First-principles data

crystal  space group  system  theory  remark  result
diamond cubic Si  Fd-3m  complex of a substitutional Sn impurity and a vacancy, charge 0, spin 1, about D3d symmetry, nucleus: Sn with 6 Si at 2.86 Å, part of the defect, 2.86 Å from the atom with the most spin  HSE06  the ground state is unsure  integrated spin magnetization in the atom's Voronoi volume -0.027 electrons; spin-up minus spin-down s occupation in the atom's PAW sphere -0.025 electrons; p-projected spin magnetization within the atom's PAW sphere -0.064 electrons; d-projected spin magnetization within the atom's PAW sphere 0.053 electrons; f component of the site's PAW-sphere spin magnetisation 0.001 electrons
4H-SiC  P6_3mc  complex of a vacancy on the C sublattice and a vacancy on the Si sublattice, 4H polytype, charge +1, spin 3/2, on the hexagonal site of C and the hexagonal site of Si, about C3v symmetry, nucleus: Si with 4 C at 1.88 to 1.89 Å, 4.61 Å from the atom with the most spin, mean of 3 alike  DD-PBE0 on HSE06 geometries  a state with opposed spins is lower; not HSE06's ground state  integrated spin magnetization in the atom's Voronoi volume 0.007 electrons